Computed values

Calculations on UI3Cl [C2/m] with HSE yield a calculated min. direct gap of 2.06 eV. Calculations on claudetite (diarsenic trioxide) [P2_1/c, monoclinic] with r²SCAN+rVV10 yield an electron effective mass of 1.40 m0.